First-principles data

1. chlorinated monoclinic HfO2(-111), with 9.2 Cl per nm², ligand transfer Cl* + Zn(CH3)2 → CH3* + ZnCl(CH3), which hands CH3 to a top Hf atom (originally bonded to 4 O and 3 Cl), 1.31 nm² cell: r2SCAN+rVV10 (remark: includes the strain of a crowded layer) r(C-Hf) at the TS, bond formed 2.39 Å, r(Zn-Cl) at the TS, bond formed 2.26 Å, zinc-carbon distance in the transition-state geometry, for the bond that breaks 2.40 Å, minimum possible magnitude of the TS imaginary frequency 54 cm^-1